| Compound | Symmetry | System | Method | Result |
|---|---|---|---|---|
| Zn3P2 | Ia-3, No. 206 | temperature: 300 | Boltzmann equation in r2SCAN | mean relative phonon linewidth at 300 K (r2SCAN) 8.2 % |
| NaPb2LaSnSe5 | Cm, No. 8 | (001) facet | r2SCAN | surface energy per unit area 0.29 J m-2 |